Calculated properties

At the MS2 level, orthorhombic K-Li-Bi compound KLi<sub>2</sub>Bi (Pmmn) shows a volume of 28.7 Å³ per atom. At the PBEsol level, CaCoSn (P4/nmm) shows a volume of 21.5 Å³ per atom. At the r2SCAN+SOC level, trigonal Ti-W-Al compound Ti<sub>3</sub>WAl<sub>2</sub> (P-3m1) shows a volume of 15.9 Å³ per atom. At the r2SCAN level, tetragonal barium nickel phosphide (BaNi<sub>2</sub>P<sub>2</sub>) (I4/mmm) (under 1.5 GPa) shows a volume of 18.0 Å³ per atom. At the SevenNet-0 (machine-learned potential) level, Ba2SrMgO (P4/mmm) shows a volume of 33.8 Å³ per atom. According to PBEsol, Ta4CoSi (I422) (-1.6% uniaxial strain along [110]) has a volume of 15.4 Å³ per atom. According to PET-OMat-S+D3(BJ) (machine-learned potential), orthorhombic magnesium hafnium oxide (MgHf<sub>2</sub>O<sub>5</sub>) (Cmcm) has a volume of 13.2 Å³ per atom. At the MACE-MPA-0 (machine-learned potential) level, W5Ag (Cmmm) (-2% biaxial strain in the (001) plane) shows a volume of 16.0 Å³ per atom. According to r2SCAN+SOC, weberite-type La<sub>3</sub>TaO<sub>7</sub> (Cmcm) has a volume of 15.0 Å³ per atom. At the PBEsol level, cubic magnesium zinc sulfide (MgZn<sub>3</sub>S<sub>4</sub>) (P-43m) shows a volume of 20.0 Å³ per atom. At the r2SCAN level, Sr3CaZn2 (P4/mmm) shows a volume of 35.7 Å³ per atom. According to TM, cubic silver vanadium telluride (Ag<sub>3</sub>VTe<sub>4</sub>) (P-43m) has a volume of 30.5 Å³ per atom.